Computed values

crystal & symmetry & functional & remark & result \\
\hline
AlGaNb$_2$O$_8$ & Cm, No. 8 & AM05 & doubtful & hole conductivity effective mass (directional harmonic mean) 2.761 m_0 \\
Au4In4Te3Se5 & P1 & GAM & - & hole conductivity effective mass (directional harmonic mean) 0.650 m_0; enthalpy of mixing ΔH$_{mix}$ from the I$\bar{4}$2m end members AuInTe$_2$ and AuInSe$_2$ 0.563 meV per atom \\
MgAs$_2$O$_6$ & P$\bar{3}$1m, No. 162 & DFT (PBEsol) & - & hole conductivity effective mass (directional harmonic mean) 3.128 m_0; isotropic shear modulus μ (Hill approximation) 82.23 GPa; Young's modulus (Voigt–Reuss–Hill average) 206.9 GPa; C11 352.1 GPa; C12 136.9 GPa \\
monoclinic Y2O3 & C2/m & DFT (PBEsol) & doubtful & hole conductivity effective mass (directional harmonic mean) 1.264 m_0 \\
SrSnSeS & Cm & AM05 & - & hole conductivity effective mass (directional harmonic mean) 0.171 m_0 \\
RbAgF$_2$ & R$\bar{3}$m, No. 166 & MVS & - & hole conductivity effective mass (directional harmonic mean) 4.448 m_0 \\
Ba$_2$HgPSb & P2$_1$/m, No. 11 & TASK & - & hole conductivity effective mass (directional harmonic mean) 0.201 m_0 \\
Zr$_2$TiS$_6$ & C2/m, No. 12 & r²SCAN+D3(BJ) & - & hole conductivity effective mass (directional harmonic mean) 0.723 m_0 \\
Sr$_3$SSe$_2$ & Immm, No. 71 & WC & - & hole conductivity effective mass (directional harmonic mean) 0.420 m_0 \\
RbAuSeS$_2$ & C2/c, No. 15 & WC & - & hole conductivity effective mass (directional harmonic mean) 1.296 m_0 \\
CaMgO$_4$ & P2$_1$/c, No. 14 & TASK & doubtful & hole conductivity effective mass (directional harmonic mean) 2.104 m_0 \\
CsRbSr$_2$Sb$_2$ & P4mm, No. 99 & hybrid DFT (HSE06) & - & hole conductivity effective mass (directional harmonic mean) 0.822 m_0; isotropic shear modulus μ (Hill approximation) 6.81 GPa; Young's modulus (Voigt–Reuss–Hill average) 17.90 GPa; enthalpy of mixing ΔH$_{mix}$ from the P4/nmm end members RbSrSb and CsSrSb 1.966 meV per atom; Poisson's ratio (Voigt–Reuss–Hill average) 0.314; speed of sound (longitudinal, polycrystalline) 2.596 km s⁻¹ \\